DFT results

At the DFT (LDA) level, cubic MgYPt₂ (Fm-3m, no. 225) shows a formation energy of -1.00 eV per atom.
According to DFT (LDA), hexagonal SrAu₂Al₃ (P6/mmm, no. 191) has a formation energy of -0.59 eV per atom.
At the PET-OMat-S (machine-learned potential) level, orthorhombic Ti₅Ge (Cmmm, no. 65) shows a formation energy of -0.26 eV per atom.
According to DFT (r2SCAN), Zn6S5Se (Pmm2) has a formation energy of -0.97 eV per atom.